Simulation summary

compound  case  method  remark  energy relative to the polar Pca21 film [meV per formula unit]
polar Pca2₁ phase of HfO2 with 6.25 cat.% Gd and compensating vacancies on 1.56% of O sites  epitaxially strained to the (111) plane of the polar phase at +2% biaxial strain, in its own lowest-energy orientation, single Hf30Gd2O63 SQS  DFT-PBEsol  not checked against measurements  0.0
polar Pca2₁ phase of ZrO2 with 12.5 cat.% Ti  epitaxially strained to the (001) plane of the polar phase at 0% biaxial strain, in its own lowest-energy orientation, single Zr28Ti4O64 SQS  r2SCAN+rVV10  not checked against measurements  0.0
ferroelectric Pca21-phase HfO2 with uncompensated V_O (3.12% of O sites)  Hf32O62 supercell in its lowest-energy orientation, clamped to the 0% biaxially strained (111) plane of the polar phase  r2SCAN+rVV10  not checked against measurements  0.0
P42/nmc-phase ZrO2 whose cation sites are 6.25% Nd and whose O sites are 1.56% vacant, the vacancies compensating the dopant  epitaxially strained to the (001) plane of the polar phase at 0% biaxial strain, in its own lowest-energy orientation, single Zr30Nd2O63 SQS  DFT-PBEsol  the same calculation in r2SCAN+rVV10 missed its lab check  7.3
O-deficient, Gd-doped monoclinic HfO2 (P21/c), 12.5% of cation sites holding Gd and 3.12% of O sites empty for charge neutrality  epitaxially strained to the (001) plane of the polar phase at -2% biaxial strain, in its own lowest-energy orientation, single Hf28Gd4O62 SQS  HSE06 on r2SCAN+rVV10 geometries  not checked against measurements  -20.6
tetragonal (P42/nmc) Hf0.5Zr0.5O2  clamped to the polar phase's (101) plane at -3% biaxial strain, in its own lowest orientation, one quasi-random Hf16Zr16O64 cell  DFT-PBEsol  the same calculation in r2SCAN+rVV10 missed its lab check  42.5
Ti-doped monoclinic Hf0.5Zr0.5O2 (P21/c) with 12.5% of cation sites substituted  epitaxially strained to the (111) plane of the polar phase at -2% biaxial strain, in its own lowest-energy orientation, single Hf14Zr14Ti4O64 SQS  HSE06 on r2SCAN+rVV10 geometries  not checked against measurements; the monoclinic phase is strongly distorted  -41.8
Sc-substituted Pbca Hf0.5Zr0.5O2 (antipolar orthorhombic), Sc/(all cations) = 12.5%, compensating O vacancy site fraction = 3.12%  epitaxially strained to the (111) plane of the polar phase at -2% biaxial strain, in its own lowest-energy orientation, single Hf14Zr14Sc4O62 SQS  HSE06 on r2SCAN+rVV10 geometries  not checked against measurements; the polar phase is strongly distorted  5.2
polar Pca2₁ phase of HfO2 with 6.25 cat.% La and compensating vacancies on 1.56% of O sites  epitaxially strained to the (111) plane of the polar phase at +1% biaxial strain, in its own lowest-energy orientation, single Hf30La2O63 SQS  HSE06 on r2SCAN+rVV10 geometries  not checked against measurements  0.0
antipolar orthorhombic (Pbca) ZrO2 with Sr on 6.25% of the cation sites and compensating vacancies on 3.12% of the O sites  clamped to the polar phase's (001) plane at +2% biaxial strain, in its own lowest orientation, one quasi-random Zr30Sr2O62 cell  DFT-PBEsol  not checked against measurements  -25.7
antipolar orthorhombic (Pbca) Hf0.5Zr0.5O2 with Ca on 6.25% of the cation sites and compensating vacancies on 3.12% of the O sites  clamped to the polar phase's (111) plane at -2% biaxial strain, in its own lowest orientation, one quasi-random Hf15Zr15Ca2O62 cell  DFT (r2SCAN)  not checked against measurements  -21.1
polar Pca2₁ phase of ZrO2 with 6.25 cat.% Sn  epitaxially strained to the (111) plane of the polar phase at +2% biaxial strain, in its own lowest-energy orientation, single Zr30Sn2O64 SQS  DFT-PBEsol  not checked against measurements  0.0
polar orthorhombic (Pca21) ZrO2 with Zn on 3.12% of the cation sites and compensating vacancies on 1.56% of the O sites  clamped to the polar phase's (001) plane at 0% biaxial strain, in its own lowest orientation, one quasi-random Zr31ZnO63 cell  DFT-PBEsol  not checked against measurements  0.0
P42/nmc-phase Hf0.5Zr0.5O2 whose cation sites are 3.12% Ba and whose O sites are 1.56% vacant, the vacancies compensating the dopant  epitaxially strained to the (111) plane of the polar phase at -3% biaxial strain, in its own lowest-energy orientation, single Zr16Hf15BaO63 SQS  DFT-PBEsol  the same calculation in r2SCAN+rVV10 missed its lab check; the tetragonal cell is distorted, and is tetragonal only on average  -32.9
nitrogen-doped t-Hf0.5Zr0.5O2 (P42/nmc), anion-site dopant fraction 3.12%, compensating oxygen-vacancy fraction 1.56% of O sites  epitaxially strained to the (111) plane of the polar phase at -2% biaxial strain, in its own lowest-energy orientation, single Hf16Zr16O61N2 SQS  r2SCAN+rVV10  this method missed its lab check  6.3
Ce-substituted HfO2 with the tetragonal P42/nmc structure and an Ce cation fraction of 12.5%  epitaxially strained to the (111) plane of the polar phase at +2% biaxial strain, in its own lowest-energy orientation, single Hf28Ce4O64 SQS  DFT (r2SCAN)  the same calculation in r2SCAN+rVV10 missed its lab check; the tetragonal cell is distorted, and is tetragonal only on average  27.3
Ce-substituted ZrO2 with the tetragonal P42/nmc structure and an Ce cation fraction of 12.5%  epitaxially strained to the (111) plane of the polar phase at 0% biaxial strain, in its own lowest-energy orientation, single Zr28Ce4O64 SQS  r2SCAN+rVV10  this method missed its lab check  8.9
monoclinic (P21/c) ZrO2 with Gd on 12.5% of the cation sites and compensating vacancies on 3.12% of the O sites  clamped to the polar phase's (001) plane at +2% biaxial strain, in its own lowest orientation, one quasi-random Zr28Gd4O62 cell  DFT (r2SCAN)  not checked against measurements; a more distorted form of the stress-free polar phase is lower  -66.8
Lu-substituted Pbca HfO2 (antipolar orthorhombic), Lu/(all cations) = 6.25%, compensating O vacancy site fraction = 1.56%  epitaxially strained to the (111) plane of the polar phase at -2% biaxial strain, in its own lowest-energy orientation, single Hf30Lu2O63 SQS  DFT (r2SCAN)  not checked against measurements  -13.9
Sr-substituted Pbca Hf0.5Zr0.5O2 (antipolar orthorhombic), Sr/(all cations) = 3.12%, compensating O vacancy site fraction = 1.56%  epitaxially strained to the (111) plane of the polar phase at 0% biaxial strain, in its own lowest-energy orientation, single Zr16Hf15SrO63 SQS  DFT (r2SCAN)  not checked against measurements  -12.6
Ga-substituted Pbca ZrO2 (antipolar orthorhombic), Ga/(all cations) = 6.25%, compensating O vacancy site fraction = 1.56%  epitaxially strained to the (001) plane of the polar phase at 0% biaxial strain, in its own lowest-energy orientation, single Zr30Ga2O63 SQS  r2SCAN+rVV10  not checked against measurements  5.2
monoclinic (P21/c) ZrO2 with Ba on 6.25% of the cation sites and compensating vacancies on 3.12% of the O sites  clamped to the polar phase's (001) plane at 0% biaxial strain, in its own lowest orientation, one quasi-random Zr30Ba2O62 cell  HSE06 on r2SCAN+rVV10 geometries  not checked against measurements  -27.5
P42/nmc-phase Hf0.5Zr0.5O2 whose cation sites are 3.12% Be and whose O sites are 1.56% vacant, the vacancies compensating the dopant  epitaxially strained to the (111) plane of the polar phase at 0% biaxial strain, in its own lowest-energy orientation, single Zr16Hf15BeO63 SQS  r2SCAN+rVV10  this method missed its lab check  21.1
antipolar orthorhombic (Pbca) Hf0.5Zr0.5O2 with Y on 6.25% of the cation sites and Ta on 6.25% of the cation sites  clamped to the polar phase's (001) plane at 0% biaxial strain, in its own lowest orientation, one quasi-random Hf14Zr14Y2Ta2O64 cell  DFT-PBEsol  not checked against measurements  -12.8